Simulation summary

crystal	symmetry	case	functional	remark	result
Ir₇Dy₃B₂	R-3m, No. 166	(02-21) facet	DFT (r2SCAN)	-	E_surf 2.20 J m⁻²
Sc₄SiN₃	P6₃/mmc, No. 194	(10-12) facet	DFT (r2SCAN)	-	work function 3.11 eV
NaKSe₃	Cmc2₁, No. 36	(221) facet	DFT (r2SCAN)	-	E_surf 0.25 J m⁻²
HgAg₂SiSe₂S₂	C2, No. 5	-	DFT (r2SCAN)	-	G 14 GPa; E-modulus 39 GPa
AlTa₆Sb	Pm-3, No. 200	(201) facet	DFT (r2SCAN)	-	work function 4.21 eV
SnAlO₃	P-31m, No. 162	-	hybrid DFT (HSE06)	-	computed lowest direct bandgap 3.47 eV
ZnCa₃O	Pm-3m, No. 221	-	the RPA on the bulk modulus (on r²SCAN's orbitals)	-	B_RPA 50.6 GPa
Ni₂Ba₃O₆	I4/mmm, No. 139	-	DFT (r2SCAN)	-	heat of formation -2.05 eV/atom
SrTeO₃	P2₁/c, No. 14	-	hybrid DFT (HSE06)	-	computed VBM–CBM gap 4.99 eV
NbAg₃Te₄	P-43m, No. 215	-	r²SCAN+rVV10	-	mean atomic volume 31.8 A^3/atom
Fe₂Gd₂I	P6₃/mmc, No. 194	-	DFT (PBEsol)	the magnetic order is undecided	magnetization M 2.49 μB per atom
AlFeLiH₆	R3, No. 146	(10-14) facet, spin-unpolarized	DFT (r2SCAN)	-	E_surf 0.09 J m⁻²